When CaCr2O6 (C2/m) is calculated with r2SCAN, the mean bond length at the Cr site for 5-fold coordination is 1.807 angstrom.